DFT results

Within DFT (LDA), Ba2BiO6Ta in P4/mmm (at 3 GPa) is found to have a density of states within about 0.2 eV of the Fermi level of 0.087 states/eV per atom. Within PBE+D3, GaInS2 in P-6m2 is found to have a lowest optical phonon at the zone centre (negative if imaginary) of 43.13 cm⁻¹. Within MACE-MPA-0 (machine-learned potential), Hf2NbO8Ti in P-4m2 is found to have a formation energy of -3.22 eV/atom. Within PET-OMat-S (machine-learned potential), Si7C in P-43m (+1.8% shear strain between [110] and [001]) is found to have an energy relative to the unstrained cell of 1.421 meV/atom and a shear stress of 1.438 GPa.